Relaxed structures from a DFT study of these cases:
- Nb in place of one N atom in the top plane of the TiN(100) surface
- Nb in place of one N atom 2.1 Å below the TiN(100) surface
- Nb in place of one N atom 4.3 Å below the TiN(100) surface

They can include metastable forms, forms that only their symmetry keeps from distorting, and reference structures, such as a clean host or a free molecule. Many lattices were held, and may come from another functional. Learned potentials proposed many of the starting structures, and made any amorphous part.

A slab (47 N, 1 Nb and 48 Ti atoms), relaxed in rev-vdW-DF2 with the first 32 atoms held:
96
Lattice="8.4645 0 0 0 8.4645 0 0 0 24.1" pbc="T T F"
N 0 0 5.5
Ti 2.116 0 5.5
N 4.232 0 5.5
Ti 6.348 0 5.5
Ti 0 2.116 5.5
N 2.116 2.116 5.5
Ti 4.232 2.116 5.5
N 6.348 2.116 5.5
N 0 4.232 5.5
Ti 2.116 4.232 5.5
N 4.232 4.232 5.5
Ti 6.348 4.232 5.5
Ti 0 6.348 5.5
N 2.116 6.348 5.5
Ti 4.232 6.348 5.5
N 6.348 6.348 5.5
Ti 0 0 7.616
N 2.116 0 7.616
Ti 4.232 0 7.616
N 6.348 0 7.616
N 0 2.116 7.616
Ti 2.116 2.116 7.616
N 4.232 2.116 7.616
Ti 6.348 2.116 7.616
Ti 0 4.232 7.616
N 2.116 4.232 7.616
Ti 4.232 4.232 7.616
N 6.348 4.232 7.616
N 0 6.348 7.616
Ti 2.116 6.348 7.616
N 4.232 6.348 7.616
Ti 6.348 6.348 7.616
N 0 -0.001 9.734
N 4.232 -0.001 9.737
Ti 0 2.116 9.723
N 2.115 2.116 9.737
Ti 4.232 2.116 9.722
N 6.349 2.116 9.737
N 0 4.233 9.734
Ti 2.115 4.233 9.722
N 4.232 4.233 9.737
Ti 6.349 4.233 9.722
Ti 0 6.348 9.723
N 2.115 6.348 9.734
Ti 4.232 6.348 9.723
N 6.349 6.348 9.734
Ti 2.115 8.463 9.722
Ti 6.349 8.464 9.722
N 2.118 0.002 11.816
N 6.347 0.002 11.816
N 0 2.116 11.814
N 4.232 2.116 11.805
N 2.118 4.231 11.816
N 6.347 4.231 11.816
N 0 6.349 11.83
N 4.232 6.348 11.814
Ti 0 0.003 11.863
Ti 4.232 0.006 11.858
Ti 2.122 2.116 11.858
Ti 6.342 2.116 11.858
Ti 0 4.23 11.862
Ti 4.232 4.226 11.858
Ti 2.119 6.348 11.862
Ti 6.346 6.348 11.863
Ti 0 2.116 13.898
Ti 4.232 2.116 13.893
Ti 2.093 4.256 13.923
Ti 6.372 4.256 13.923
Ti 0 6.348 13.919
Ti 4.232 6.349 13.898
Ti 2.093 8.442 13.923
Ti 6.372 8.441 13.923
N 4.232 0.001 13.964
N 2.118 2.116 13.964
N 6.347 2.116 13.964
N 0 4.24 13.978
N 4.232 4.231 13.964
N 2.109 6.349 13.978
N 6.356 6.349 13.978
N 0 8.457 13.978
Ti 4.232 0.019 15.938
Ti 2.135 2.116 15.938
Ti 6.33 2.116 15.938
Ti 4.232 4.214 15.938
Ti 0 0.087 15.989
Ti 0 4.146 15.99
Ti 2.203 6.348 15.99
Ti 6.262 6.348 15.99
N 2.149 0.033 16.078
N 6.316 0.033 16.078
N 0 2.116 16.138
N 4.232 2.116 16.097
N 2.149 4.2 16.078
N 6.316 4.2 16.078
N 4.232 6.348 16.138
Nb 0 6.348 17.361

A slab (47 N, 1 Nb and 48 Ti atoms), relaxed in rev-vdW-DF2 with the first 32 atoms held:
96
Lattice="8.4645 0 0 0 8.4645 0 0 0 24.1" pbc="T T F"
N 0 0 5.5
Ti 2.116 0 5.5
N 4.232 0 5.5
Ti 6.348 0 5.5
Ti 0 2.116 5.5
N 2.116 2.116 5.5
Ti 4.232 2.116 5.5
N 6.348 2.116 5.5
N 0 4.232 5.5
Ti 2.116 4.232 5.5
N 4.232 4.232 5.5
Ti 6.348 4.232 5.5
Ti 0 6.348 5.5
N 2.116 6.348 5.5
Ti 4.232 6.348 5.5
N 6.348 6.348 5.5
Ti 0 0 7.616
N 2.116 0 7.616
Ti 4.232 0 7.616
N 6.348 0 7.616
N 0 2.116 7.616
Ti 2.116 2.116 7.616
N 4.232 2.116 7.616
Ti 6.348 2.116 7.616
Ti 0 4.232 7.616
N 2.116 4.232 7.616
Ti 4.232 4.232 7.616
N 6.348 4.232 7.616
N 0 6.348 7.616
Ti 2.116 6.348 7.616
N 4.232 6.348 7.616
Ti 6.348 6.348 7.616
N 2.118 6.35 9.605
N 4.237 0.005 9.738
Ti 6.352 0.001 9.734
Ti 2.101 0.065 9.685
Ti 4.233 2.12 9.734
Ti 2.105 4.206 9.74
Ti 4.297 6.334 9.685
Ti 8.438 6.337 9.74
N 8.458 -0.001 9.756
N 2.11 2.132 9.758
N 6.343 2.111 9.759
Ti 8.454 2.121 9.752
N 0 4.232 9.764
N 4.231 4.226 9.756
Ti 6.354 4.222 9.751
N 6.364 6.343 9.758
Ti 2.277 6.51 11.526
N 2.103 0.03 11.808
N 4.22 2.1 11.849
N 4.262 6.335 11.808
N 6.331 8.453 11.849
Ti 4.232 0 11.889
Ti 2.09 2.082 11.885
Ti 6.337 2.106 11.898
N 8.445 2.1 11.866
Ti 4.206 4.199 11.907
N 6.332 4.213 11.866
Ti 8.439 4.207 11.897
N 2.121 4.263 11.913
Ti 6.314 6.322 11.884
N 0.03 6.354 11.913
Ti 8.43 8.439 11.907
Nb 1.614 5.846 13.615
Ti 4.222 2.009 13.978
N 6.31 2.078 14.028
Ti 8.415 2.067 13.997
Ti 6.298 4.183 13.997
Ti 4.12 6.269 13.978
Ti 2.036 8.353 13.978
N 4.154 8.387 14.012
Ti 6.241 8.455 13.978
N 8.352 0.017 14.056
N 2.07 1.888 14.065
N 4.249 4.12 14.056
N 8.463 4.232 14.068
N 6.12 6.303 14.065
Ti 2.251 3.824 14.18
Ti 8.055 6.484 14.179
Ti 6.285 2.053 16.023
Ti 8.416 4.185 16.036
Ti 4.143 8.376 16.01
Ti 2.038 1.975 16.096
Ti 4.186 4.131 16.073
Ti 6.207 6.271 16.096
Ti 8.363 8.418 16.072
N 4.185 2.01 16.196
N 8.39 2.049 16.211
N 6.281 4.158 16.211
Ti 2.034 6.267 16.16
N 4.137 6.261 16.222
N 2.028 8.37 16.222
N 6.242 8.418 16.196
N 2.067 4.085 16.296
N 8.317 6.3 16.296

A slab (47 N, 1 Nb and 48 Ti atoms), relaxed in rev-vdW-DF2 with the first 32 atoms held:
96
Lattice="8.4645 0 0 0 8.4645 0 0 0 24.1" pbc="T T F"
N 0 0 5.5
Ti 2.116 0 5.5
N 4.232 0 5.5
Ti 6.348 0 5.5
Ti 0 2.116 5.5
N 2.116 2.116 5.5
Ti 4.232 2.116 5.5
N 6.348 2.116 5.5
N 0 4.232 5.5
Ti 2.116 4.232 5.5
N 4.232 4.232 5.5
Ti 6.348 4.232 5.5
Ti 0 6.348 5.5
N 2.116 6.348 5.5
Ti 4.232 6.348 5.5
N 6.348 6.348 5.5
Ti 0 0 7.616
N 2.116 0 7.616
Ti 4.232 0 7.616
N 6.348 0 7.616
N 0 2.116 7.616
Ti 2.116 2.116 7.616
N 4.232 2.116 7.616
Ti 6.348 2.116 7.616
Ti 0 4.232 7.616
N 2.116 4.232 7.616
Ti 4.232 4.232 7.616
N 6.348 4.232 7.616
N 0 6.348 7.616
Ti 2.116 6.348 7.616
N 4.232 6.348 7.616
Ti 6.348 6.348 7.616
N 0 0 9.737
N 4.231 0 9.741
Ti 6.345 0.002 9.725
N 2.116 2.113 9.734
Ti 4.233 2.116 9.724
N 6.347 2.118 9.735
Ti 8.463 2.119 9.725
N 0 4.233 9.741
Ti 2.117 4.233 9.74
N 4.233 4.231 9.739
Ti 6.349 4.231 9.724
Ti 0.003 6.346 9.734
N 2.116 6.348 9.723
Ti 4.232 6.348 9.74
N 6.352 6.349 9.735
Ti 2.118 8.462 9.734
N 6.348 0.006 11.809
N 4.233 2.115 11.812
N 8.458 2.117 11.809
N 2.117 4.231 11.825
N 6.35 4.232 11.812
N 4.234 6.348 11.825
Ti 2.114 6.351 11.778
Ti 2.113 2.106 11.856
Ti 6.347 2.117 11.852
Ti 0.021 4.254 11.88
Ti 4.213 4.252 11.871
N 0.006 6.352 11.852
Ti 6.359 6.352 11.856
Ti 0.019 8.446 11.867
Ti 4.211 8.444 11.879
N 2.113 8.459 11.852
Ti 6.334 0 13.9
N 8.444 0.021 13.929
Ti 0.001 2.131 13.9
Ti 4.211 2.104 13.908
Ti 2.113 4.177 13.905
Ti 6.361 4.253 13.909
Ti 4.287 6.352 13.906
Ti 2.096 0.015 13.978
N 4.222 0.001 13.972
N 2.106 2.104 13.985
N 6.337 2.128 13.96
N -0.001 4.243 13.972
N 4.242 4.223 13.958
N 6.361 6.359 13.985
Ti 8.45 6.369 13.978
Ti 4.249 0.001 15.947
Ti 8.328 0.137 15.934
Ti 6.303 2.162 15.935
Ti -0.001 4.216 15.946
Ti 4.26 4.205 15.935
Ti 2.129 2.139 15.975
Nb 2.21 6.255 15.955
Ti 6.326 6.336 15.975
N 6.305 0.036 16.102
N 4.225 2.106 16.118
N 8.429 2.16 16.102
N 2.134 4.161 16.104
N 6.359 4.24 16.119
N 4.304 6.331 16.105
N 0.007 6.427 16.29
N 2.038 8.458 16.29
Ti 1.072 7.393 17.764

A slab (47 N, 1 Nb and 48 Ti atoms), relaxed in rev-vdW-DF2 with the first 32 atoms held:
96
Lattice="8.4645 0 0 0 8.4645 0 0 0 24.1" pbc="T T F"
N 0 0 5.5
Ti 2.116 0 5.5
N 4.232 0 5.5
Ti 6.348 0 5.5
Ti 0 2.116 5.5
N 2.116 2.116 5.5
Ti 4.232 2.116 5.5
N 6.348 2.116 5.5
N 0 4.232 5.5
Ti 2.116 4.232 5.5
N 4.232 4.232 5.5
Ti 6.348 4.232 5.5
Ti 0 6.348 5.5
N 2.116 6.348 5.5
Ti 4.232 6.348 5.5
N 6.348 6.348 5.5
Ti 0 0 7.616
N 2.116 0 7.616
Ti 4.232 0 7.616
N 6.348 0 7.616
N 0 2.116 7.616
Ti 2.116 2.116 7.616
N 4.232 2.116 7.616
Ti 6.348 2.116 7.616
Ti 0 4.232 7.616
N 2.116 4.232 7.616
Ti 4.232 4.232 7.616
N 6.348 4.232 7.616
N 0 6.348 7.616
Ti 2.116 6.348 7.616
N 4.232 6.348 7.616
Ti 6.348 6.348 7.616
Ti 6.402 0.002 9.7
N 2.075 2.145 9.677
Ti 4.233 2.117 9.744
Ti 8.397 2.125 9.677
Ti 2.117 4.287 9.7
Ti 4.239 6.282 9.677
Ti 0.011 6.36 9.726
N 4.26 8.424 9.677
N 0.02 0.014 9.755
Ti 2.115 -0.001 9.754
N 6.325 2.111 9.763
N 4.226 4.21 9.763
Ti 6.334 4.22 9.757
N 8.448 4.251 9.757
N 6.365 6.333 9.757
N 2.128 6.369 9.755
Ti 1.793 2.336 11.645
Ti 4.449 8.144 11.647
N 2.198 0.084 11.847
Ti 0.017 0.023 11.914
Ti 6.351 2.132 11.929
N 8.336 2.152 11.877
Ti 4.247 4.238 11.929
N 6.345 4.231 11.893
N 2.079 4.314 11.854
Ti 8.423 4.315 11.931
N 4.266 6.222 11.877
Ti 6.43 6.31 11.931
N 0.042 6.393 11.858
Ti 2.136 6.368 11.913
N 6.428 8.43 11.854
Nb 3.772 1.661 12.425
Ti 2.159 0.044 14.012
N 0.049 0.057 14.029
Ti 6.394 0.078 14.013
Ti 0.051 2.163 14.033
N 0.059 4.297 14.047
Ti 2.192 4.282 14.013
Ti 6.398 4.285 14.037
Ti 0.068 6.42 13.983
N 2.17 6.4 14.029
Ti 4.276 6.404 14.032
N 6.41 6.411 14.047
N 4.301 0.119 14.066
N 2.231 2.189 14.067
N 6.46 2.186 14.15
N 4.299 4.347 14.15
Ti 4.455 2.341 14.466
Ti 0.078 0.056 16.024
Ti 0.081 4.319 16.031
Ti 2.167 6.431 16.024
Ti 6.432 6.433 16.031
Ti 4.293 0.063 16.107
Ti 2.176 2.18 16.107
N 2.183 0.071 16.205
N 6.431 0.06 16.222
N 0.091 2.186 16.229
Ti 6.492 2.178 16.171
N 2.173 4.319 16.222
Ti 4.29 4.38 16.17
N 0.069 6.421 16.178
N 4.299 6.443 16.229
N 6.446 4.334 16.253
N 4.306 2.194 16.478

A slab (47 N, 1 Nb and 48 Ti atoms), relaxed in rev-vdW-DF2 with the first 32 atoms held:
96
Lattice="8.4645 0 0 0 8.4645 0 0 0 24.1" pbc="T T F"
N 0 0 5.5
Ti 2.116 0 5.5
N 4.232 0 5.5
Ti 6.348 0 5.5
Ti 0 2.116 5.5
N 2.116 2.116 5.5
Ti 4.232 2.116 5.5
N 6.348 2.116 5.5
N 0 4.232 5.5
Ti 2.116 4.232 5.5
N 4.232 4.232 5.5
Ti 6.348 4.232 5.5
Ti 0 6.348 5.5
N 2.116 6.348 5.5
Ti 4.232 6.348 5.5
N 6.348 6.348 5.5
Ti 0 0 7.616
N 2.116 0 7.616
Ti 4.232 0 7.616
N 6.348 0 7.616
N 0 2.116 7.616
Ti 2.116 2.116 7.616
N 4.232 2.116 7.616
Ti 6.348 2.116 7.616
Ti 0 4.232 7.616
N 2.116 4.232 7.616
Ti 4.232 4.232 7.616
N 6.348 4.232 7.616
N 0 6.348 7.616
Ti 2.116 6.348 7.616
N 4.232 6.348 7.616
Ti 6.348 6.348 7.616
Ti 4.428 2.313 9.497
N 6.388 2.109 9.74
Ti 8.427 2.09 9.747
N 4.225 4.272 9.74
Ti 6.369 4.253 9.748
Ti 4.206 6.31 9.747
Ti 2.061 8.409 9.729
N 4.222 0.01 9.822
N 2.127 2.106 9.822
Ti 2.071 4.212 9.751
N 8.453 4.215 9.783
N 2.094 6.323 9.783
N 6.331 6.337 9.783
Ti 8.451 6.334 9.756
Ti 6.328 8.419 9.751
N 8.439 8.443 9.783
Nb 3.612 1.496 11.42
Ti 6.262 2.042 11.94
N 8.251 2.063 11.892
Ti 4.159 4.145 11.94
N 6.26 4.143 11.889
N 1.998 4.244 11.923
Ti 8.334 4.247 11.944
N 4.18 6.134 11.892
Ti 6.363 6.217 11.944
N 8.432 6.316 11.887
N 6.361 8.346 11.923
N 2.089 8.437 11.926
Ti 2.052 6.279 11.959
Ti 8.396 8.4 11.959
Ti 1.687 2.293 12.193
Ti 4.41 8.034 12.193
Ti 6.232 4.115 14.017
Ti 8.416 6.3 14.022
Ti 2.059 8.407 14.041
Ti 4.138 2.021 14.101
N 6.232 2.024 14.078
Ti 8.308 2.025 14.106
N 4.14 4.115 14.078
Ti 2.047 4.195 14.082
N 8.36 4.177 14.092
Ti 4.142 6.191 14.106
N 6.293 6.243 14.092
N 2.047 6.293 14.082
Ti 6.311 8.395 14.082
N 8.41 8.395 14.082
N 1.977 2.074 14.177
N 4.191 8.325 14.177
Ti 6.273 2.034 16.084
Ti 2.003 2.057 16.122
Ti 4.151 4.156 16.085
Ti 8.365 4.17 16.066
Ti 6.287 6.248 16.066
Ti 2.027 6.265 16.073
Ti 4.174 8.351 16.122
Ti 8.381 8.375 16.073
N 4.142 2.026 16.243
N 6.266 4.149 16.231
N 8.384 6.267 16.224
N 2.031 8.379 16.247
N 8.372 2.041 16.263
N 2.028 4.157 16.269
N 4.158 6.255 16.263
N 6.274 8.376 16.27
